Within r2SCAN meta-GGA, MgSnSe3 [#148] (remark: doubtful) is found to have a static dielectric constant ε0 of 18.5.
SrZrO2S [#99] was studied in DFT (PBEsol), where its static dielectric constant ε0 equals 14.9.
Within r²SCAN+D3(BJ)-ATM, hexagonal dilithium peroxide is found to have a static dielectric constant ε0 of 8.3.
In experiments on Hf3N4 (amorphous), the static permittivity is 30 (film, grown by atomic layer deposition). Within r²SCAN+D3(BJ), spinel trihafnium tetranitride is found to have a static dielectric constant ε0 of 49.1.
Within DFT (PBEsol), Mg2CdHgS2Se2 [#25] (+3% isotropic strain within the (010) plane) (remark: doubtful) is found to have a static dielectric constant ε0 of 11.1.
Within DFT (PBEsol), CsRbCa2As2 [#99] is found to have a static dielectric constant ε0 of 12.7.
Within r2SCAN meta-GGA, MgSc2Se4 [I-42m] is found to have a static dielectric constant ε0 of 7.8.
Within DFT (PBEsol), ZnSnTeO6 [#149] is found to have a static dielectric constant ε0 of 15.0.
La2InGaO6 [#148] was studied in r2SCAN meta-GGA, where its static dielectric constant ε0 equals 42.9.
RbLi2InBr5Cl [P1] was studied in DFT (PBEsol), where its static dielectric constant ε0 equals 7.2.
calcium dioxide [#15] (+3% [010] uniaxial strain) was studied in r²SCAN+D4, where its static dielectric constant ε0 equals 8.9.
NaAlH4 [Cmcm] was studied in DFT (PBEsol), where its static dielectric constant ε0 equals 6.8.
cesium dititanate [#12] was studied in DFT (PBEsol), where its static dielectric constant ε0 equals 12.2.
Within DFT (PBEsol), BaMg2SeS2 [Immm] (+3% uniaxial strain along [001]) is found to have a static dielectric constant ε0 of 15.3.
Within r2SCAN meta-GGA, MgSnPAs [#24] is found to have a static dielectric constant ε0 of 11.4.
SrCu2O2 [#141] (-2% [001] uniaxial strain) was studied in r2SCAN meta-GGA, where its static dielectric constant ε0 equals 15.3.